compound, symmetry, case, functional, remark, result
Ti3Nb2Al2C3, R3m, "Zr substituting for Nb (site 2 of 2), 25% Zr", PBEsol, -, DOS within ~0.4 eV of E_F 0.358 states/eV per atom
Sn2Pb3S3Te2, No. 8, "As at the S position (next to 5 Pb and 1 Sn), sublattice concentration 1/9", HSE06, doubtful: it includes the strain energy of another functional's geometry, ΔE_sub 1.4 eV
ordered Mg0.8Zn0.2Rh, No. 123, "(1 1 0)-oriented surface, 8.7 Å thin film", MS-PBEl, -, work function φ 4.3 eV
Cr3Si-type trimolybdenum silicide, -, "Na at the Mo position, sublattice concentration 1/24", r2SCAN, -, DOS within ~0.4 eV of E_F 0.471 states/eV per atom
ordered In0.25Al0.125Ga0.625Te0.5S0.5, No. 8, -, r²SCAN+D3(BJ), -, "E_mix (ref. InGa3Te2S2 and InAl3Te2S2, both P3m1) -14.20 meV per atom"
Ni2Ge (dinickel germanide), No. 194, -, SG4, -, DOS within ~0.4 eV of E_F 0.578 states/eV per atom
BiTlNaCs, No. 160, -, r2SCAN, -, calculated max. energy gap near E_F 0.738 eV; calculated energy separation between the highest filled and lowest empty states 0.738 eV
ZnCuO2, No. 156, -, r2SCAN, -, a 3.192 Å; unit-cell edge length c 5.259 Å
orthorhombic molybdenum(VI) oxide, -, "Au at the Mo position, 25% Au doping", r2SCAN, "doubtful: the moment doesn't fit the electron count, so bands are partly filled on this k-mesh", cell spin magnetic moment 1.366 Bohr magnetons; maximum spin magnetic moment on a single atom 0.753 Bohr magnetons
GaKTe2, No. 122, -, HSE06, -, calculated E_gap 2.2 eV
AlCuPt2, No. 139, "neutral Cu-site vacancy, supercell size: 32 atoms, reference: pure elements", r2SCAN, -, E_form 0.7 eV
Y5SiSe5, No. 12, "(1 0 0)-oriented surface, 12.1 Å thin film", LDA, -, DOS within ~0.2 eV of E_F 0.296 states/eV per atom